Calculated properties

Compound	Space group	Case	Theory	Remark	Substitution energy [eV]
ScTaC2	R-3m	N substituting for C, 1 in 14	PBEsol	-	-2.3
SnPdZr	F-43m, no. 216	indium on the tin site, 1 out of 8	r²SCAN+D3(BJ)	-	1.0
HfTiCSi	Pmc21	S substituting for C, 1 in 8	PET-OMat-S (machine-learned potential)	-	-0.4
IrAl2	P4/mmm, no. 123	nickel on the iridium site, 1 out of 8	PBEsol	doubtful: it includes the strain energy of another functional's geometry	0.8
C15 V2Hf	Fd-3m, no. 227	tungsten on the vanadium site, 1 out of 16	MACE-MPA-0 (machine-learned potential)	-	-0.4
ordered SnS1.5Se0.5	Pmc21, no. 26	bismuth on the selenium site, 1 out of 4	PBE+D3(BJ)	doubtful	1.4
AgCoY2Sb2	R3m, no. 160	gold on the silver site, 1 out of 4	PBE	doubtful: it includes the strain energy of another functional's geometry	-0.8
ordered Cd0.5Zn0.25Hg0.25S0.25Se0.75	Pm, no. 6	arsenic on the selenium site (next to 1 Cd, 2 Hg and 1 Zn), 1 out of 12	PET-OMAD-S+D3(BJ) (machine-learned potential)	-	1.4
15R-SiC	R3m	N substituting for C (site 4 of 5), 1 in 20	PBE	doubtful: it includes the strain energy of another functional's geometry	-0.1
defect chalcopyrite CdIn2Te4	I-4	Sb substituting for Cd, 1 in 5	r²SCAN+D3(BJ)-ATM	doubtful	2.8
w-BN	P63mc	Al substituting for B, 1 in 24	PBE	-	2.2
GeSb2SeTe3	R3m	P substituting for Se, under -1.5% of biaxial strain in the (0001) plane (on the ordered crystal's own axes), 1 in 4	LDA	doubtful: it includes the strain energy of another functional's geometry	0.8
TiN	P63/mmc	O substituting for N, 1 in 18	PBEsol	-	-1.9
ErCu2Y	Fm-3m, no. 225	gold on the copper site, 1 out of 16	PBEsol	doubtful	-1.3
MoZrS3Te	P3m1, no. 156	tantalum on the zirconium site, 1 out of 4	PW91	doubtful: it includes the strain energy of another functional's geometry	1.0
NbYB4	Pmmm, no. 47	tantalum on the niobium site, 1 out of 4	PBEsol	-	0.1
In3Ga2P3As2	Cm	Pb substituting for In (site 2 of 3), 1 in 9	PBEsol	doubtful: it includes the strain energy of another functional's geometry	1.3
ordered In0.5Al0.5N	P3m1, no. 156	silicon on the indium site, 1 out of 9	PET-OMAD-S+D3(BJ) (machine-learned potential)	-	-3.4
NbTiB2	Amm2, no. 38	tantalum on the titanium site, 1 out of 7	PBEsol	doubtful: it relaxed to a cell whose proportions differ from the given one's by over 8%	-0.1
tetragonal Mn2As	P4/nmm	Ge substituting for As, 1 in 8	MACE-MPA-0 (machine-learned potential)	-	0.3
Ta6ZrC7	C2/m, no. 12	nitrogen on the carbon site (site 4 of 4), 1 out of 21	r2SCAN	doubtful: it includes the strain energy of another functional's geometry	-1.4
NiSbS	P213	Cl substituting for S, 1 in 8	PBEsol	-	0.5
InAlGaScO6	R3, no. 146	lead on the scandium site, 1 out of 4	r²SCAN+rVV10	-	7.8
HfNI	-	Se substituting for I in a sheet, 1 in 8	SevenNet-l3i5 (machine-learned potential)	-	0.2
TiSnS4	P-3m1	Bi substituting for S (next to 3 Ti), under -1.2% of biaxial strain in the (0001) plane, 1 in 16	LDA	-	2.2
InGa3Se3S	P3m1	P substituting for Se (site 1 of 3), 1 in 12	vdW-DF-cx	doubtful: it includes the strain energy of another functional's geometry	1.5
InGa3Se2S2	P3m1	Sb substituting for Se (site 1 of 2), 1 in 8	PBE	doubtful: it includes the strain energy of another functional's geometry	2.1
ordered Hf0.5Zr0.5SeTe	P3m1, no. 156	iodine on the selenium site (next to 3 Hf), 1 out of 8	LDA	doubtful: it includes the strain energy of another functional's geometry	0.1
ordered Si0.5Ge0.5	P3m1, no. 156	phosphorus on the germanium site (site 1 of 3), 1 out of 12	PBEsol	doubtful	0.2
B20-type rhodium monogermanide	-	tin on the germanium site, 1 out of 16	PBEsol	-	0.3
Na4OBr2	I4/mmm, no. 139	phosphorus on the oxygen site, 1 out of 5	PBE	-	5.4
AgSn2	Fm-3m	Ga substituting for Sn, 1 in 16	rev-vdW-DF2	doubtful: it includes the strain energy of another functional's geometry	0.1